Calculated properties

A Zn atom (bonded to 4 O; 2.65 Å from the defect) at interstitial H (charge +1; as a hydroxyl; nearest metals Ga at 2.4 Å, In at 2.6 Å, Zn at 2.7 Å, Zn at 2.7 Å and Ga at 2.9 Å) in amorphous InGaZnO₄ quenched at 3 K/ps was studied in HSE06 on r2SCAN geometries (remark: such values missed their lab check; a learned potential made the glass), where its ⁶⁷Zn NMR quadrupolar coupling parameter C_Q equals -15.3 MHz.